Q: What does transition-state theory on HSE06-D3(BJ)//r2SCAN+rVV10 give for the reaction N-H* + HfCpCl3 → N-HfCl3* + CpH (HfCpCl3 = trichloro(cyclopentadienyl)hafnium) on AlN(0001) fully covered by NH2 and NH3 in a 3:1 ratio, one per top Al site (in-plane cell area 1.00 nm², pressure of the gas 10 Pa) (remark: r2SCAN+rVV10 missed its lab check on sticking probabilities; the polar slab has an unscreened field; the saddle may be that of another motion; with estimated vibrations)?
A: The log k (base 10, k in s⁻¹) for the surface reaction from the adsorbed state at 250 °C is -3.6.

Task: estimate the transition-state theory on optB88-vdW//r2SCAN+rVV10 result for the reaction AlMe2(OiPr) → AlC4H10O* + CH3* (AlMe2(OiPr) = isopropoxodimethylaluminium) at a full inhibitor layer of acetylacetone (enol) (bound by Hacac → C5H7O2* + ½ H2; 2.7 per nm²), less one molecule per cell, on clean (110) facet of W (in-plane cell area 1.48 nm², pressure of the gas 10 Pa) (remark: not checked against measurements; from a constrained structure, not a true saddle; with estimated vibrations).
Answer: log k (base 10, k in s⁻¹) for the surface reaction from the adsorbed state at 250 °C 12.6, lg(k_rev/s⁻¹), T = 250 °C 9.8 and log10 of the forward rate per site in s⁻¹ at 250 °C, ignoring the reverse reaction 4.3

Q: What does transition-state theory on HSE06-D3(BJ)//r2SCAN+rVV10 give for the reaction O-H* + MoCl5 → O-MoCl4* + HCl at a full inhibitor layer of phenol (bound by phenol + OH* → C6H5O* + H2O; 3.6 per nm²), less one molecule per cell, on OH-terminated amorphous Al2O3 (7.2 OH nm⁻²) (in-plane cell area 1.11 nm², pressure of the gas 10 Pa) (remark: not checked against measurements; one patch of a glass that a learned potential made; the slab has a lower form; with estimated vibrations)?
A: The log k (base 10, k in s⁻¹) for the surface reaction from the adsorbed state at 400 °C is 4.7.

Task: estimate the transition-state theory on optB88-vdW//r2SCAN+rVV10 result for the reaction [C4H7O2]* + HfCl4 → Cl* + [C4H7O2]HfCl3* at a full inhibitor layer of butanoic acid (bound by nPrCOOH → C4H7O2* + ½ H2; 6.3 per nm²), less one molecule per cell, on clean (0001) facet of Ru (in-plane cell area 1.57 nm², pressure of the gas 10 Pa) (remark: not checked against measurements; from a constrained structure, not a true saddle; the top may be a constrained point on the way into the layer; with estimated vibrations).
Answer: log k (base 10, k in s⁻¹) for the surface reaction from the adsorbed state at 250 °C -4.9

Q: What does transition-state theory on optB88-vdW//r2SCAN+rVV10 give for the reaction [C2H5S]* + HfCp(NMe2)3 → NMe2* + [C2H5S]Hf(C5H5)(NMe2)2 (HfCp(NMe2)3 = (cyclopentadienyl)tris(dimethylamido)hafnium) at a full inhibitor layer of ethanethiol (bound by EtSH + OH* → C2H5S* + H2O; 3.3 per nm²) on OH-terminated amorphous HfO2 (6.7 OH nm⁻²) (in-plane cell area 1.19 nm², pressure of the gas 10 Pa) (remark: not checked against measurements; an unconfirmed saddle; one patch of a glass that a learned potential made; with estimated vibrations)?
A: The log k (base 10, k in s⁻¹) for the surface reaction from the adsorbed state at 250 °C is -2.6.

Q: What does transition-state theory on rev-vdW-DF2//r2SCAN+rVV10 give for the reaction O-H* + MoOF4 → O-MoF4(OH)* on native cobalt oxide, modelled as wurtzite CoO(0001) with 5.7 bridging OH/nm² (in-plane cell area 1.40 nm², pressure of the gas 10 Pa) (remark: this method missed its lab check on sticking probabilities; a higher saddle may lie on the way; includes a rearrangement of the surface; other bonds change too; this method nearly closes the oxide's gap; with estimated vibrations)?
A: The log k (base 10, k in s⁻¹) for the surface reaction from the adsorbed state at 250 °C is 2.5.

Task: estimate the transition-state theory on rev-vdW-DF2//r2SCAN+rVV10 result for the reaction Hthd → thd* + H* (by O-H scission, opening one of the surface's Si-N bonds; Hthd = 2,2,6,6-tetramethyl-3,5-heptanedione (enol)) on amorphous Si3N4 with 4.3 NH2 and 4.3 NH per nm² (2.33 nm² cell, gas at 10 Pa) (remark: this method missed its lab check on sticking probabilities; its edge-sharing tetrahedra may be unusually reactive; one patch of a glass that a learned potential made; the slab has a lower form; with estimated vibrations).
Answer: log k (base 10, k in s⁻¹) for the surface reaction from the adsorbed state at 250 °C 7.4

Q: What does transition-state theory on optB88-vdW//r2SCAN+rVV10 give for the reaction MoCl5 → MoCl5* (in which the surface's Si-Si bond parts) on silicon (100) surface, 2×1 dimer reconstruction, with one hydrogen atom on each dimer atom (in-plane cell area 1.18 nm², pressure of the gas 10 Pa) (remark: r2SCAN+rVV10 missed its lab check on sticking probabilities; a spin crossing wasn't calculated; a structure isn't fully relaxed; other bonds change too; with estimated vibrations)?
A: The log k (base 10, k in s⁻¹) for the surface reaction from the adsorbed state at 250 °C is 2.1.

Q: What does transition-state theory on optB88-vdW//r2SCAN+rVV10 give for the reaction HfCl4 → HfCl3* + Cl* at a full inhibitor layer of acetylacetone (enol) (bound by Hacac + OH* → C5H7O2* + H2O; 2.8 per nm²) on model native oxide of Cu: Cu2O(100), bridging OH coverage 5.6 per nm² (in-plane cell area 1.43 nm², pressure of the gas 10 Pa) (remark: not checked against measurements; from a constrained structure, not a true saddle; the top may be a constrained point on the way into the layer; with estimated vibrations)?
A: The log k (base 10, k in s⁻¹) for the surface reaction from the adsorbed state at 250 °C is 7.7.

Q: What does transition-state theory on optB88-vdW//r2SCAN+rVV10 give for the reaction AlMe2(OiPr) → AlMe(OiPr)* + Me* (AlMe2(OiPr) = isopropoxodimethylaluminium) at a full inhibitor layer of butanethiol (bound by BuSH → C4H9S* + ½ H2; 6.1 per nm²) on clean (111) facet of Cu (in-plane cell area 1.48 nm², pressure of the gas 10 Pa) (remark: not checked against measurements; from a constrained structure, not a true saddle; the inhibitors move aside, over an unknown barrier; with estimated vibrations)?
A: The log k (base 10, k in s⁻¹) for the surface reaction from the adsorbed state at 250 °C is -34.3.

Q: What does transition-state theory on rev-vdW-DF2//r2SCAN+rVV10 give for the reaction Ru(tmm)(CO)3 → Ru(tmm)(CO)2* + CO* (Ru(tmm)(CO)3 = tricarbonyl(trimethylenemethane)ruthenium) at a full inhibitor layer of acetic acid (bound by AcOH → C2H3O2* + H*; 3.2 per nm²), less one molecule per cell, on clean C54-TiSi2(001) surface (in-plane cell area 1.57 nm², pressure of the gas 10 Pa) (remark: not checked against measurements; a spectator ligand has slipped on or left its metal; from a constrained structure, not a true saddle; its electronic state is in doubt; the slab has a lower form; with estimated vibrations)?
A: The log k (base 10, k in s⁻¹) for the surface reaction from the adsorbed state at 250 °C is 7.5.

Q: What does transition-state theory on HSE06-D3(BJ)//r2SCAN+rVV10 give for the reaction O-[C3H9Si]* + Ta(NMe2)5 → O-Ta(NMe2)4* + [C3H9Si]NMe2 (Ta(NMe2)5 = pentakis(dimethylamido)tantalum) at a full inhibitor layer of (dimethylamino)trimethylsilane (bound by SiMe3(NMe2) + H* → SiC3H9* + C2H7N; 0.7 per nm²) on methylated amorphous SiO2 with 2.8 Si-CH3/nm² and 1.4 OH/nm² (model of SiOCH) (in-plane cell area 1.45 nm², pressure of the gas 10 Pa) (remark: not checked against measurements; a higher saddle may lie on the way; from a constrained structure, not a true saddle; one patch of a glass that a learned potential made; the slab may have a lower form; with estimated vibrations)?
A: The log k (base 10, k in s⁻¹) for the surface reaction from the adsorbed state at 250 °C is -13.4.

Task: estimate the transition-state theory on rev-vdW-DF2//r2SCAN+rVV10 result for the reaction [C6H5S]* + Ru(tmm)(CO)3 → [C6H5S]Ru(tmm)(CO)2* + CO (Ru(tmm)(CO)3 = tricarbonyl(trimethylenemethane)ruthenium) at a full inhibitor layer of benzenethiol (bound by PhSH → C6H5S* + ½ H2; 2.8 per nm²), less one molecule per cell, on bare TiN(100) (1.78 nm² cell, gas at 10 Pa) (remark: not checked against measurements; an unconfirmed saddle; its electronic state is in doubt; with estimated vibrations).
Answer: log k (base 10, k in s⁻¹) for the surface reaction from the adsorbed state at 250 °C -3.0

Q: What does transition-state theory on optB88-vdW//r2SCAN+rVV10 give for the reaction Si(nBu)(OH)3 → Si(nBu)(OH)2* + OH* (Si(nBu)(OH)3 = butyltrihydroxysilane) on bare Mo(110) (1.12 nm² cell, gas at 10 Pa) (remark: r2SCAN+rVV10 missed its lab check on sticking probabilities)?
A: The log k (base 10, k in s⁻¹) for the surface reaction from the adsorbed state at 250 °C is 11.7.

Q: What does transition-state theory on HSE06-D3(BJ)//r2SCAN+rVV10 give for the reaction O-[C3H9Si]* + Ru(EtCp)2 → O-Ru(EtCp)* + [C3H9Si]EtCp (Ru(EtCp)2 = bis(ethylcyclopentadienyl)ruthenium) at a full inhibitor layer of (dimethylamino)trimethylsilane (bound by SiMe3(NMe2) + H* → SiC3H9* + C2H7N; 2.7 per nm²), less one molecule per cell, on amorphous WO3 with an OH density of 4.1 nm⁻², as a model of native W oxide (in-plane cell area 1.46 nm², pressure of the gas 10 Pa) (remark: not checked against measurements; from a constrained structure, not a true saddle; one patch of a glass that a learned potential made; with estimated vibrations)?
A: The log k (base 10, k in s⁻¹) for the surface reaction from the adsorbed state at 250 °C is -44.1.

Task: estimate the transition-state theory on ωB97M-V//r2SCAN+rVV10 result for the reaction O-[C3H9Si]* + MoO2Cl2 → O-MoOCl2(O[C3H9Si])* at a full inhibitor layer of (dimethylamino)trimethylsilane (bound by SiMe3(NMe2) + H* → SiC3H9* + C2H7N; 2.7 per nm²), less one molecule per cell, on amorphous MoO3 with 4.1 × 10¹⁴ OH/cm² (model of Mo native oxide) (in-plane cell area 1.46 nm², pressure of the gas 10 Pa) (remark: not checked against measurements; from a constrained structure, not a true saddle; one patch of a glass that a learned potential made; with estimated vibrations).
Answer: log k (base 10, k in s⁻¹) for the surface reaction from the adsorbed state at 400 °C -5.4